Fe8S4Te3Se, two-dimensional (2D) nanosheet
functional: DFT (PBEsol)
density of states N(E) averaged over approximately EF ± 0.4 eV: 0.703 states/eV per atom